Computed values

Within GLLB-SC, InAl₅AsSb₅ (No. 156) (under biaxial strain of -1.5% in the (11-20) plane) is found to have a calculated minimum direct band gap of 0.981 eV.
Within SevenNet-0+D3(BJ) (machine-learned potential), In₂AlGaO₆ (No. 8) is found to have a shear modulus (VRH average) of 40.28 GPa, a Young's modulus E in the Hill approximation of 101.6 GPa, a highest phonon frequency at q = 0 for the cell used in the calculation of 754.8 1/cm, an enthalpy of mixing ΔH_mix from the Cmc21 end members InAlO₃ and InGaO₃ of 1.501 meV per atom and a polycrystalline Poisson's ratio ν (Hill average) of 0.262.
Within CAM-B3LYP, Hg₂Zn₄S₅Se (No. 160) (under biaxial strain of +1% in the (0001) plane) is found to have an atomic volume of 22.8 Å^3/atom.
Within MACE-MPA-0 (machine-learned potential), Mg₂HgSeTe₂ (No. 8) is found to have a shear modulus (VRH average) of 14.21 GPa, a Young's modulus E in the Hill approximation of 37.65 GPa, a polycrystalline Poisson's ratio ν (Hill average) of 0.325, a longitudinal acoustic velocity (polycrystalline average) of 3.340 km/s, an aggregate shear-wave velocity VS of 1.701 km/s and a Debye temperature ΘD from the average sound velocity of 177.1 K.
Within LDA, W₂IrPt (No. 123) (remark: doubtful) is found to have an average DOS within approximately ±0.2 eV of the Fermi level of 0.515 states/eV per atom and a mean carrier speed at the Fermi energy of 5.337 10⁵ m/s.
Within PET-MAD-S 1.6 (machine-learned potential), InGa₃P₃As (No. 156) (remark: without LO-TO splitting) is found to have a highest phonon wavenumber at q = 0 (without LO–TO splitting) of 375 1/cm.
KAgAu₂Se₂ (No. 12) was studied in HSE, where its calculated minimum direct band gap equals 2.490 eV.
Al₅N₂As₃ (No. 119) was studied in r2SCAN+D3(BJ)-ATM, where its electron effective mass m* equals 0.35 m_0.
Ga2B5N6P (R3m) was studied in PET-MAD-S 1.6 (machine-learned potential), where its atomic volume equals 8.2 Å^3/atom.
V6Nb (R-3) was studied in GGA-PBEsol, where its atomic volume equals 13.6 Å^3/atom.
Within revTPSS, Pt₄AgTi₅ (No. 47) (remark: doubtful: it includes the strain energy of another functional's geometry) is found to have a ΔEf of -0.70 eV per atom.
Within r²SCAN, Na₃LiTe₂ (No. 115) is found to have a ΔEf of -1.13 eV per atom.
Cd₂SnSiN₄ (No. 82) was studied in mBEEF, where its orientationally averaged effective hole mass (harmonic average) equals 1.042 m_0.
CsCl-type RhIn (Pm-3m) (-2% biaxial strain in the (001) plane) was studied in HSE03, where its lowest optical-branch frequency at the BZ center (negative for an imaginary mode) equals 168.1 1/cm.
Ba2SrCu3O6 (C2/m) (+2.4% biaxial strain in the (100) plane) was studied in HSE, where its atomic volume equals 14.9 Å^3/atom.
Within optB88-vdW, Y₂AsTe (No. 166) is found to have an atomic volume of 26.9 Å^3/atom.
Cu₃Al (No. 139) was studied in MACE-MPA-0 (machine-learned potential) (remark: without LO-TO splitting), where its highest phonon wavenumber at q = 0 (without LO–TO splitting) equals 285 1/cm.
Within GFN1-xTB (tight binding), rock-salt TiC (Fm-3m) (+1.5% uniaxial strain along [110], other dimensions held) (remark: without LO-TO splitting) is found to have a highest phonon wavenumber at q = 0 (without LO–TO splitting) of 378 1/cm.
Within PBEsol+D3(BJ), Rb₃Li₂I₅ (No. 71) (remark: doubtful) is found to have an orientationally averaged effective hole mass (harmonic average) of 0.795 m_0.
CdSnSeTe (No. 160) was studied in PET-OMAD-S (machine-learned potential), where its lowest optical-branch frequency at the BZ center (negative for an imaginary mode) equals 15.49 1/cm.
BeO (Fm-3m) was studied in GGA-PBEsol (remark: without LO-TO splitting), where its highest phonon wavenumber at q = 0 (without LO–TO splitting) equals 99 1/cm. Experiment gives BeO (bromellite, P63mc) a highest zone-centre phonon of 1097 cm⁻¹ (Raman).
cubic dititanium carbide was studied in WC, where its average DOS within approximately ±0.4 eV of the Fermi level equals 0.534 states/eV per atom.
Within AM05, dihafnium sulfide (No. 194) is found to have a lowest optical-branch frequency at the BZ center (negative for an imaginary mode) of 75.24 1/cm.
lutetium orthoniobate (No. 12) was studied in r²SCAN, where its mass density equals 6.213 g cm⁻³, its ⟨dNN⟩ equals 1.960 Å, its unit cell dimension a equals 13.28 Å, its cell length b equals 3.954 Å, its unit cell dimension c equals 7.048 Å and its cell angle beta (conventional cell) equals 106.6 °.